Computed values

Formula, Space group, Case, Functional, Result
CuIn2Se3I, P1, -, r²SCAN+rVV10, total magnetic moment per atom 0.00 μB/atom
GdScReH6, F-43m, element: H, "PET-OMat, harmonic, on a structure that the potential relaxed and DFT didn't", √⟨u²⟩ per Cartesian direction for H at T = 298 K (machine-learned force field) 0.220 Å